compound; symmetry; case; experiment; method; remark; result
GaRu; P4/mmm; under -1.5% of biaxial strain in the (001) plane; -; LAK; -; density of states within about 0.4 eV of the Fermi energy 0.748 states/eV per atom
RhHf₅Sb₂; I4/mcm; (100) slab, 10.9 Å film; -; PBEsol; -; specific surface energy 1.46 J m-2
Ag₅Zr; P4/mmm; (110) slab, 6.2 Å film; -; PET-MAD-S 1.6 (machine-learned potential); -; specific surface energy 1.22 J m-2
LaPdGaAl; R3m; (11-20) surface, 8.5 Å film; -; r2SCAN; -; work function Φ 3.71 eV
2H-niobium(IV) sulfide; P6₃/mmc; Cl on the S site, 1 in 16; -; SevenNet-l3i5 (machine-learned potential); doubtful: it includes the strain energy of another functional's geometry; substitution energy -0.53 eV
Al₂IrLa; Cmcm; (001) slab, 14.6 Å film; -; EV93; -; work function Φ 3.46 eV
Cu₃Ni; P4/mmm; (110) slab, 5.3 Å film; bulk Cu0.75Ni0.25 (alloy, Fm-3m): band gap = 0 eV (metallic, no gap); HISS; -; calculated electronic band gap 0.00 eV
Pt2B; Fddd; neutral H interstitial, 24-atom cell; -; r²SCAN-L; -; density of states within about 0.4 eV of the Fermi energy 0.265 states/eV per atom
AlTa₃C₂; P6₃/mmc; Bi on the Al site, 1 in 8; -; r2SCAN; -; substitution energy 2.74 eV
AuZr₃C; Cmcm; neutral Au-on-Zr antisite (14-fold site), 30-atom cell; -; SG4; -; density of states within about 0.4 eV of the Fermi energy 0.715 states/eV per atom
VCo; Pm3̄m; -; -; optB86b-vdW+SOC; -; "density of states within about 0.2 eV of the Fermi energy 1.105 states/eV per atom; largest single-site spin moment (m_max) 1.195 μB; maximum absolute local orbital moment 0.040 μB"
LaPtPdAl2; P4/nmm; -; -; optB88-vdW; -; density of states within about 0.2 eV of the Fermi energy 0.720 states/eV per atom
NbTiCN; I4₁md; -; -; HISS; -; density of states within about 0.4 eV of the Fermi energy 0.246 states/eV per atom
SnAgAu₂; P4/mmm; neutral Au-on-Ag antisite, 32-atom cell, from the pure elements; -; vdW-DF-cx; doubtful: it includes the strain energy of another functional's geometry; defect formation energy 0.06 eV
AlV₃N; Cmcm; -; -; MACE-MPA-0 (machine-learned potential); -; bulk modulus K 206 GPa
HgCu₂GeTe₂S₂; Fmm2; -; -; optB88-vdW; -; formation energy from the elements -0.20 eV atom⁻¹
V₅KS₈; C2/m; neutral vanadium vacancy (site 2 of 3), 28-atom cell, from the pure elements; -; PET-OMat-S (machine-learned potential); -; defect formation energy 2.43 eV
ThSi2-type YSi2; I41/amd; Cd substituting for Si, 1 in 20; -; r²SCAN+D3(BJ)-ATM; -; substitution energy 0.09 eV
ordered W₀.₅Mo₀.₅S₁.₅Se₀.₅; Cm; two-dimensional (2D) nanosheet, 5 layers; -; r²SCAN+D3(BJ); doubtful; work function Φ 5.80 eV
PtPd3In4; R3; Cu substituting for Pd, 1 in 12; -; PBEsol; -; substitution energy 1.10 eV
Hf6CuZn5; Immm; (001) surface, 20.7 Å film; -; PBEsol; -; density of states within about 0.2 eV of the Fermi energy 0.765 states/eV per atom
Al₈Cu₂IrRu; P422; neutral Cu vacancy (next to 8 Al and 2 Ir), 48-atom cell, from the pure elements; -; MACE-MPA-0 (machine-learned potential); -; defect formation energy 1.23 eV
SnMn₂CaO₆; R3; Mg on the Mn site (site 2 of 2), 1 in 8; -; HISS; -; "calculated largest eigenvalue gap in the neighborhood of the Fermi level 2.642 eV; calculated occupied-unoccupied gap 2.642 eV; net μ_spin per cell 27 μB; largest single-site spin moment (m_max) 4.357 μB"
phosphorus(V) bromide (PBr₅); Pbcm; neutral P vacancy, 48-atom cell, Br-rich; -; HSE06; doubtful: it includes the strain energy of another functional's geometry; defect formation energy 0.52 eV
Na2SnBr4; Cmmm; Tl substituting for Sn, 1 in 4; -; PBEsol; doubtful: the moment doesn't fit the electron count, so bands are partly filled on this k-mesh; "net μ_spin per cell 0.778 μB; largest single-site spin moment (m_max) 0.194 μB"
MoTaS₄; P6̄m2; Cl on the S site (next to 3 Mo), 1 in 16; -; rev-vdW-DF2; -; substitution energy 0.65 eV
AlFeMnNb; F4̄3m; (110) slab, 8.3 Å film; -; LDA; doubtful: it includes the strain energy of another functional's geometry; specific surface energy 2.75 J m-2
Al₄Cu₂NiRu; Amm2; -; -; r2SCAN; -; "cell parameter a 3.018 Å; b 5.751 Å; lattice parameter c 11.69 Å"
LaCaSe₂; I4₁/amd; Br on the Se site, 1 in 16; -; r²SCAN+SOC; doubtful: it includes the strain energy of another functional's geometry; substitution energy 1.31 eV
Ni₅Pt₆Mo; -; (001)-oriented film, about 11 Å thick ({110} on the underlying tetragonal axes), with Fe for the outermost Ni; -; PBEsol; -; "average nearest-neighbor distance 2.604 Å; thickness t measured between outermost atomic centres 9.503 Å; nearest-neighbour separation between a substitutional atom and the host film 2.588 Å"
Fe2Pd6Au; Fmmm; neutral H interstitial, 27-atom cell, from the pure elements; -; BLYP; doubtful: it includes the strain energy of another functional's geometry; defect formation energy 0.42 eV
SnCoFe₇Ta₃; R3m; -; -; PBEsol+DMFT; -; "maximum long-time d-shell magnetic moment in the paramagnetic phase 0.912 μB; max. d-shell μ_inst 1.966 μB; quasiparticle mass enhancement factor m*/m_b 1.996"